At the r²SCAN level, the (01-11) surface of Sc2AgZn16 [R3m] shows a surface formation energy of 1.20 J m⁻².
At the r²SCAN+U level, Zn2V3O8 [P63mc] (remark: the magnetic order is undecided) shows a net magnetic moment μ of 0.23 Bohr magnetons per atom.
At the r²SCAN level, Sr₄Cu₂O₇ [C2/m] shows a K0 of 109 GPa.
At the r²SCAN level, Fe₅Pt₃ (111) [Cmmm] shows a work function of 4.46 eV.
According to r²SCAN+U, Ba2Co(PO4)2 [P21/c] has a density ρ of 4.54 g cm⁻³ and an energy relative to competing phases of 11 meV/atom.
According to r²SCAN, Sr₇Mn₄GeSb₄O₂₄ [P1] has a G of 75 GPa and a Young's modulus of 189 GPa.
At the r²SCAN+rVV10 level, Ba3Ti2O7 [I4/mmm] shows an average surface energy of the equilibrium crystal shape of 0.88 J m⁻², a proportion of the equilibrium particle surface occupied by the dominant facet type of 50 %, a flatness of the equilibrium crystal habit of 1.88, an elongation of the Wulff polyhedron of 1, an equilibrium crystal shape (ECS) sphericity Ψ of 0.83 and a formation energy at a particle size of 5 nm of -3.298 eV per atom.
At the r²SCAN level, the (010) surface of Hf2ZrSb [Cmcm] shows a surface formation energy of 1.25 J m⁻².